Calculated properties

Crystal, System, Theory, Remark, Shortest bond length C-H [Å], Longest bond length C-H [Å], Bond length C-N [Å], Height above the adsorbate-free surface's top heavy atom [Å]
amorphous HfO2 with 6.7 OH groups/nm², "C atom (in C4H13HfN2O; bonded to 3 H and N; one of 4 alike) of the adsorbed product of the step O-Hf(NMe2)3* + H2O → O-Hf(NMe2)2(OH)* + HNMe2 (earlier: Hf(NMe2)4 binds at O-H and loses NMe2 as HNMe2), adsorbate coverage of 0.84 per nm²", r2SCAN+rVV10, "one small patch, and a learned potential made the glass; the product may have lower forms", 1.09, 1.10, 1.47, -0.3